## amorphous InGaZnO4, Ga atom (neighbours O at 1.87, 1.88, 2.02, 2.03 and 2.09 Å; nearest metal In at 3.03 Å; 2.71 Å from the defect) at interstitial H (charge +1; as a hydroxyl; nearest metals In at 2.5 Å, In at 2.7 Å, In at 2.7 Å, Ga at 2.7 Å and Ga at 2.8 Å)
LAK on r2SCAN geometries results
remark: such values missed their lab check; a learned potential made the glass
C_Q(⁷¹Ga): -11.0 MHz
quadrupolar asymmetry parameter η_Q: 0.51

## (0001) surface of titanium carrying 0.8 F per nm² on the terrace, etch step *TiF3 + *F → TiF4(g) (the Ti is an adatom, and takes F from the terrace), lateral cell area of 1.19 nm²
transition-state theory on rev-vdW-DF2//r2SCAN+rVV10 results
remark: not checked against measurements; a higher saddle may lie on the way; its electronic state is in doubt; r2SCAN+rVV10's magnetism here may be an artefact; the products lie above the transition state
log10(k/s⁻¹) for barrier crossing at 25 °C: 2.3
log10(k/s⁻¹) for barrier crossing at 250 °C: 6.9
log10(k/s⁻¹) for barrier crossing at 600 °C: 9.4

## N–Br bond cleavage on electron attachment to gas-phase NBr giving Br⁻ and neutral N
B2GP-PLYP-D3(BJ)//ωB97X-D3(BJ) results
remark: not checked against measurements
thermodynamic threshold energy at 0 K: -1.20 eV

## (Al, Si)-codoped Pbcn HfO2 with 6.25% Al and 3.12% Si on the cation sublattice and 1.56% compensating vacancies on the O sublattice, fully relaxed, single Hf29Al2SiO63 SQS
HSE06 on r2SCAN+rVV10 geometries results
remark: not checked against measurements
calculated E_g (counting any defect levels): 5.5 eV